{"formula": "InGaZnO4 (amorphous, quench rate = 3 K/ps)", "case": "O atom (bonded to 1 In and 3 Zn; 3.30 Å from the defect) at an O vacancy (charge 0; the missing O was bonded to 1 Ga and 3 Zn; nearest metals Ga at 1.6 Å, Zn at 1.8 Å, Zn at 1.8 Å, Zn at 3.1 Å and Ga at 3.4 Å)", "xc": "r2SCAN", "remark": "not checked against measurements; a learned potential made the glass; with the core hole its sign may differ", "O 1s BE shift (initial state only) vs. mean O BE of the defect-free film [eV]": -0.08, "change in the atom's initial-state O 1s binding energy on introducing the defect [eV]": -0.12}
{"formula": "the aqueous cleavage of the Si-N bond of Si(SiH3)(NH2)2-NHSiH3 (a cluster model of silicon-rich nitride) by water", "case": "3 further explicit waters, in pure water, associative path", "xc": "LC-ωPBE-D3(BJ)/SMD//B3LYP-D4", "remark": "this method missed its lab check; the change with temperature is unreliable; ωB97M-V's Si-N barriers are far below those from measured etch rates", "decadic logarithm of the Eyring–Polanyi rate per bond in s⁻¹ at 80 °C in neat water": 1.2, "decadic logarithm of the Eyring–Polanyi rate per bond in s⁻¹ at 160 °C in neat water": 1.7}
{"formula": "atomic O adsorbed on α-quartz SiO2(0001) with 9.7 F per nm²", "case": "coverage 0.70 per nm²", "xc": "RPBE-D3//r2SCAN+rVV10", "remark": "not checked against measurements; a bond of the surface opens", "ΔE_ads (negative means binding) [eV]": -1.08, "binding energy relative to ½ O2 (negative = more stable than ½ O2) [eV]": 1.82}
{"formula": "bare α-Al2O3(0001)", "case": "ordered monolayer of the phosphonic acid C11H25O4P (R-PO(OH)2 → RPO3H* + H*, R = 11-hydroxyundecyl, H* on a surface anion), 3.41 molecules per nm², 2 per cell", "xc": "BEEF-vdW on rev-vdW-DF2 geometries", "remark": "this kind of calculation missed its lab check; such changes were mostly too negative; protons moved, so the layer isn't quite the equation's product; includes a rearrangement of the surface", "coating-induced work function change Δφ from the vacuum level shift under flat-band conditions [eV]": 0.44}
{"formula": "gas-phase formation of Rh(CH2CHCH2)2(SiH3) and CH3CHCH2 from Rh(CH2CHCH2)3 and SiH4 by silylation", "xc": "ωB97X-D3(BJ)", "entropy of activation at 298 K with respect to the free reactants (singlet channel, 1 bar standard state) [J/(mol K)]": -146.7, "zero-point energy of the singlet transition state relative to the separated reactants [kJ/mol]": 5.2}
{"formula": "polar o-phase (Pca21) Hf0.5Zr0.5O2 (101) film with 8 layers of metal ions and vacuum on both sides", "case": "polar axis c, Hf and Zr in alternate planes, in-plane lattice relaxed, with areas as cut, with 1 × (OH⁻ added on the positive face and H⁺ added on the negative face) per 37 Å² cell", "xc": "r2SCAN+rVV10", "remark": "not checked against measurements", "average cation Bader charge in cation layer 7 (counted from the positive polar surface) [e]": 2.66, "average cation Bader charge in cation layer 8 (counted from the positive polar surface) [e]": 2.61}
{"formula": "the reaction Ni(iPr-dad)2* → Ni(CH3CH(CH3)NCHCNCH(CH3)CH3)(iPr-dad)* + H* on Si-terminated NiSi2(111)", "case": "iPr-dad: 1,4-diisopropyl-1,4-diazabutadiene", "xc": "r2SCAN+rVV10//rev-vdW-DF2", "remark": "the same calculation in rev-vdW-DF2 missed its lab check", "activation barrier relative to the adsorbed reactant [eV]": 1.27, "TS energy vs. gas-phase reactant [eV]": -0.12}
{"formula": "MoCl5(a) → MoCl4(a) + Cl(a) on the Mo(110) surface with a preadsorbed chlorine density of 8.0 atoms/nm²", "case": "slab cell with a surface area of 1.12 nm²", "xc": "harmonic transition-state theory on optB88-vdW//rev-vdW-DF2", "remark": "the same calculation in rev-vdW-DF2 missed its lab check on clean surfaces' barriers; the layer rearranges into a higher form than its reference, and a lower one may exist; an adsorbed state may be short-lived; the barrier may be too high, as the path starts above the reactants' lowest state; the barrier may be too low, as DFT didn't follow the whole path", "200 °C forward rate constant, log10(k/s⁻¹)": 5.9, "300 °C forward rate constant, log10(k/s⁻¹)": 7.0, "400 °C forward rate constant, log10(k/s⁻¹)": 7.8, "log10(k_rev/s⁻¹) at 300 °C, per site at unit coverages": 8.7}
{"formula": "gas-phase reaction Sb(NEt2)3 + H2O → Sb(NEt2)2(OH) + HNEt2", "xc": "transition-state theory on ωB97M(2)//PBE0-D3(BJ)", "remark": "not checked against measurements; the barrier from the reactants' complex may be much higher", "log10 of the rate per molecule in s⁻¹ at a co-reactant partial pressure of 100 Pa and 200 °C": -1.0, "log10 of the rate per molecule in s⁻¹ at a co-reactant partial pressure of 100 Pa and 300 °C": -0.4, "log10 of the rate per molecule in s⁻¹ at a co-reactant partial pressure of 100 Pa and 400 °C": 0.0}
{"formula": "amorphous SiO2 between Mo(110) electrodes with 1.8 more O per nm²", "case": "Cl on O's site (2.0 Å into the amorphous SiO2 from the electrode's outer plane; nearest its centre are Cl at 0.0 Å, Mo at 2.4 Å and Mo at 2.6 Å) in a stack", "xc": "PBEsol on r2SCAN geometries", "remark": "atoms' shifts narrowly missed their lab check; one small model of the interface; the stack has a lower, rebuilt form; includes a wider rearrangement of the stack; atoms move off their sites", "change in initial-state Mo 3d binding energy caused by the defect at one atom 2.4 Å from its centre [eV]": 0.05, "initial-state ΔBE(Mo 3d) due to the defect (single atom, lower ΔBE of 2 site types 2.6 Å from defect center) [eV]": -0.01, "change in Mo 3d binding energy on introducing the defect (initial-state model, single atom, higher in value of 2 kinds of site 2.6 Å from the defect centre) [eV]": 0.18, "change in initial-state O 1s binding energy caused by the defect at one atom 2.9 Å from its centre [eV]": -0.04, "change in initial-state Si 2p binding energy caused by the defect at one atom 3.3 Å from its centre [eV]": -0.52, "change in initial-state O 1s binding energy caused by the defect at one atom 3.4 Å from its centre [eV]": 0.03}
{"formula": "zinc-blende-type AlN alloyed with Zr, with cation-site fractions of 6.25% Zr and 2.08% compensating vacancies", "case": "0 GPa, Al44Zr3N48 quasirandom supercell, single configuration", "xc": "PBEsol", "remark": "not checked against measurements", "energy above the wurtzite phase [meV per formula unit]": 58.1}
{"formula": "gas-phase dissociative ionization e⁻ + InMe3(CO) → InMe2(CO)⁺ + CH3 + 2 e⁻", "xc": "PBE0-D3(BJ)//ωB97X-D3(BJ)", "remark": "not checked against measurements", "thermochemical threshold at 0 K [eV]": 8.21}
{"formula": "Si(111) with a single hydrogen atom chemisorbed on each first-layer silicon atom", "case": "etch step (*Si)3Si• + SF6(g) → (*Si)3SiF + SF5(g) (the dangling bond taking F from SF6), A_cell = 1.15 nm²", "xc": "transition-state theory on HSE06-D3(BJ)//r2SCAN+rVV10 with a ωB97M-V cluster correction", "remark": "r2SCAN+rVV10 missed its lab check on barriers; semilocal DFT tends to lower or remove radicals' barriers", "base-10 logarithm of the reaction rate in s⁻¹ per unoccupied site, starting from the gaseous reactant at 1 Torr and 25 °C": -4.5, "base-10 logarithm of the reaction rate in s⁻¹ per unoccupied site, starting from the gaseous reactant at 1 Torr and 250 °C": -0.9, "base-10 logarithm of the reaction rate in s⁻¹ per unoccupied site, starting from the gaseous reactant at 1 Torr and 600 °C": 1.2, "log₁₀ of the surface reaction rate constant k (s⁻¹) from the adsorbed state at 25 °C": 3.5, "log₁₀ of the surface reaction rate constant k (s⁻¹) from the adsorbed state at 250 °C": 7.8}
{"formula": "uncharged aqueous species [PbF2(H2O)]", "case": "distorted trigonal pyramidal, singlet", "xc": "ωB97M-V/SMD//B3LYP-D4 with no outer waters", "Pb IAO atomic charge [e]": 1.38, "average F ligand charge (IAO) [e]": -0.75, "IAO charge on the water ligand [e]": 0.12, "highest IAO charge on any H atom [e]": 0.428}
{"formula": "zinc blende AlN", "case": "cell relaxed to zero stress", "xc": "r2SCAN+rVV10", "remark": "not checked against measurements", "energy above the wurtzite phase [meV per formula unit]": 47.9}
{"formula": "bare Co(0001) vs. a-SiO2 (4.1 OH/nm²)", "case": "initial uptake of dicarbonyl(methylcyclopentadienyl)(nitrosyl)molybdenum with no inhibitor, p_precursor = 10 Pa", "xc": "transition-state theory on optB88-vdW//r2SCAN+rVV10 (no better than guessing on published processes)", "remark": "r2SCAN+rVV10 missed its lab check on sticking probabilities; first steps on ideal surfaces, not a film's selectivity; one patch of a glass that a learned potential made; the limits are for a further step that takes 1 s or no time; the slab has a lower form; this approach missed its lab check on selectivity; uptake on Co(0001) may be too high", "lower bound on the orders of magnitude by which uptake is faster on Co(0001) than on SiO2 at 150 °C": 0.0, "upper limit of log10(R_Co(0001)/R_SiO2) for uptake at 150 °C": 11.1}
{"formula": "aqueous half-reaction [RuO3(OH)(H2O)] + e⁻ ⇌ [RuO3(OH)(H2O)]⁻", "xc": "r2SCAN-D4/SMD//B3LYP-D4 with 12 explicit outer waters", "remark": "the method's mean absolute error on like measurements is 0.30 V; spin-contaminated", "E° vs SHE [V]": 1.13}
{"formula": "sphalerite-type AlN with Lu occupying 8.33% of the cation sublattice", "case": "0 GPa, Al44Lu4N48 quasirandom supercell, single configuration", "xc": "PBEsol", "remark": "not checked against measurements", "a-axis lattice parameter [Å]": 4.435}
{"formula": "a-HfO2 with an areal fluorine density of 6.7×10¹⁴ cm⁻²", "case": "ligand transfer F* + Al(C2H5)3 → C2H5* + AlF(C2H5)2, which hands C2H5 to a top Hf atom (originally bonded to 5 F and 1 O), 1.19 nm² slab cell", "xc": "r2SCAN+rVV10", "remark": "one patch of a glass that a learned potential made; the surface is metastable, as it has a lower form", "q_Bader(Hf, reacting atom) at the TS [e]": 2.75, "q_Bader(F, reacting atom) at the TS [e]": -0.85, "q_Bader(Al, reacting atom) at the TS [e]": 2.44, "q_Bader(C, reacting atom) at the TS [e]": -0.62}
{"formula": "the aqueous oxidation of the Ge-H bond of Ge(SiH3)2(OH)-H (a cluster model of SiGe) by HO2⁻", "case": "3 further explicit waters, etchant at 1 mol/L, multistep oxidation", "xc": "PBE0-D3(BJ)/SMD//B3LYP-D4", "remark": "this method missed its lab check; the change with temperature is unreliable; ωB97M-V's barriers for Ge and SiGe are far above those from measured etch rates", "log10 of the Eyring rate constant per bond (s⁻¹) at 80 °C and 1 M etchant": -4.3}
{"formula": "loss of one I atom from adsorbed SiFI2 to the surface, forming SiFI* and I*, on Si-terminated WSi2(112) in the tetragonal phase", "xc": "rev-vdW-DF2", "remark": "the surface itself rearranges", "r(Si···I) of the scissile bond in the transition structure [Å]": 3.01, "abs(ν_imag) at the TS, rigid slab [1/cm]": 13, "q_Bader(ads) at the TS [e]": -0.43, "ΔZPE‡ (forward) [eV]": -0.01}
{"formula": "GaN(0001) with 75% of the surface Ga atoms terminated by OH and 25% by H2O, after replacement of 2.9 OH/nm² with Cl", "case": "1.05 nm² slab cell", "xc": "r2SCAN+rVV10", "remark": "the polar slab has an unscreened field; the starting surface has a lower form", "broken backbonds per supercell": 0.0}
{"formula": "gaseous YCl", "case": "name: yttrium monochloride", "xc": "PBE0-D3(BJ)//ωB97X-D3(BJ)", "remark": "not checked against measurements", "ionization energy without geometry relaxation [eV]": 6.42, "adiabatic IE [eV]": 6.37, "E(neutral) − E(anion) with both at the neutral equilibrium geometry [eV]": 0.67, "EA_adiab [eV]": 0.76, "E(neutral) − E(anion) at the anion's equilibrium geometry [eV]": 0.89}
{"formula": "SiH3 adsorbed on bare Ir(111)", "case": "coverage 0.98 per nm², intact", "xc": "RPBE", "remark": "the same calculation in r2SCAN+rVV10 missed its lab check; at best metastable, as a reacted form is lower in r2SCAN+rVV10", "ΔE_ads (negative means binding) [eV]": -2.20}